| Crystal | Space group | System | Functional | Quadrupole coupling eQVzz/h of ¹¹B [MHz] | Field-gradient asymmetry η | Net spin on the atom (in its Voronoi cell) [electrons] | Net s spin on the atom (in its PAW sphere) [electrons] | Net p spin on the atom (in its PAW sphere) [electrons] |
|---|---|---|---|---|---|---|---|---|
| BN | F-43m | C–vacancy complex (C_N–V_N), charge -1, spin 1/2, about Cs symmetry, nucleus: B with 3 N at 1.53 to 1.64 Å, 2.62 Å from the atom with the most spin, mean of 2 alike | HSE06 hybrid DFT | -0.69 | 0.62 | 0.165 | 0.023 | 0.077 |